Simulation summary

| Crystal | Symmetry | Case | Theory | Remark | Result |
|---|---|---|---|---|---|
| beta-gallia | - | vacant Ga site (Va_Ga), on the Ga site with 4 O neighbours at a mean 1.84 Å, net spin 2 μB at charge -1 and 1 μB at charge -2, in a metastable form at charge -2 | r²SCAN | one charge is never the lowest (negative U); the carrier changes its orbital on the way; such barriers missed their lab check, and real ones can be far lower | classical barrier to electron trapping by the defect in charge state -1, from configuration-coordinate curves 0.46 eV; Marcus barrier height for electron trapping at the defect with charge -1 0.21 eV |
| monoclinic hafnium dioxide | - | Na incorporated on the Hf sublattice (Na_Hf), net spin 1 μB at charge -2 and 0 μB at charge -3 | DD-r2SCAN | one charge is never the lowest (negative U); the carrier changes its orbital on the way; the host also self-traps holes; from an extrapolated curve; such barriers missed their lab check, and real ones can be far lower | classical hole trapping barrier from configuration-coordinate potential energy curves, defect charge -3 before capture 0.03 eV |
| α-quartz silicon(IV) oxide | - | pair made of Mg incorporated on the Si sublattice and H at an interstitial site (Mg_Si–H_i), net spin 0 μB at charge +1 and 1 μB at charge 0, in a metastable form at charge 0 | HSE06 | it has rearranged away from the named sites; a lower electronic state was found; one vibration describes it poorly; from an extrapolated curve; such barriers missed their lab check, and real ones can be far lower | classical barrier to electron trapping by the defect in charge state +1, from configuration-coordinate curves 0.12 eV |
| alpha-Al2O3 | R-3c | vacancy of O, net spin 0 μB at charge +2 and 1 μB at charge +1 | HSE06 | such barriers missed their lab check, and real ones can be far lower | classical barrier to electron trapping by the defect in charge state +2, from configuration-coordinate curves 1.73 eV; Marcus barrier height for electron trapping at the defect with charge +2 1.52 eV; classical hole trapping barrier from configuration-coordinate potential energy curves, defect charge +1 before capture 0.66 eV; Marcus barrier for hole capture in charge state +1 0.59 eV |
| beta-trisilicon tetranitride | - | Ir incorporated on the Si sublattice (Ir_Si), net spin 0 μB at charge +1 and 1 μB at charge 0 | HISS | such barriers missed their lab check, and real ones can be far lower | classical hole trapping barrier from configuration-coordinate potential energy curves, defect charge 0 before capture 0.45 eV; Marcus barrier for hole capture in charge state 0 0.37 eV |
| monoclinic indium gallium zinc oxide (InGaZnO4) | P2/m, monoclinic | P incorporated on the O sublattice (P_O), with its cations ordered, on the O site with 3 In + 1 Zn neighbours at a mean 2.12 Å, net spin 0 μB at charge +7 and 1 μB at charge +6, in a metastable form at charge +6 | DD-r2SCAN | it has rearranged away from the named sites; one charge is never the lowest (negative U); an unsure charge correction; such barriers missed their lab check, and real ones can be far lower | classical hole trapping barrier from configuration-coordinate potential energy curves, defect charge +6 before capture 0.16 eV |
| w-aluminium nitride | - | Si incorporated on the Al sublattice (Si_Al), net spin 1 μB at charge 0 and 0 μB at charge -1 | r²SCAN | one charge is never the lowest (negative U); such barriers missed their lab check, and real ones can be far lower | classical barrier to electron trapping by the defect in charge state 0, from configuration-coordinate curves 0.42 eV |
| zinc-blende GaAs | F-43m | Pt on Ga's site, net spin 1 μB at charge 0 and 0 μB at charge -1 | DD-r2SCAN | the spin is unsure; a lower electronic state was found; from an extrapolated curve; such barriers missed their lab check, and real ones can be far lower | classical hole trapping barrier from configuration-coordinate potential energy curves, defect charge -1 before capture 0.49 eV |
| c-elemental silicon | - | pair made of substitutional Zn and Fe at an interstitial site (Zn_Si–Fe_i), net spin 4 μB at charge 0 and 3 μB at charge -1 | r²SCAN | from an extrapolated curve; such barriers missed their lab check, and real ones can be far lower | classical barrier to electron trapping by the defect in charge state 0, from configuration-coordinate curves 0.15 eV; classical hole trapping barrier from configuration-coordinate potential energy curves, defect charge -1 before capture 1.12 eV |
| diamond-cubic germanium | - | N-vacancy complex (N_Ge–Va_Ge), net spin 0 μB at charge -1 and 1 μB at charge -2 | HISS | the spin is unsure; from an extrapolated curve; such barriers missed their lab check, and real ones can be far lower | classical barrier to electron trapping by the defect in charge state -1, from configuration-coordinate curves 0.23 eV |
| wurtzite GaN | P63mc | interstitial Ag, net spin 1 μB at charge +2 and 0 μB at charge +1 | HSE06 | such barriers missed their lab check, and real ones can be far lower | classical hole trapping barrier from configuration-coordinate potential energy curves, defect charge +1 before capture 0.03 eV; Marcus barrier for hole capture in charge state +1 0.03 eV |
| 4H-carborundum | P63mc, hexagonal | Fe at an interstitial site (Fe_i), net spin 1 μB at charge -1 and 0 μB at charge -2 | DD-r2SCAN | such barriers missed their lab check, and real ones can be far lower | classical barrier to electron trapping by the defect in charge state -1, from configuration-coordinate curves 0.01 eV; Marcus barrier height for electron trapping at the defect with charge -1 0.00 eV |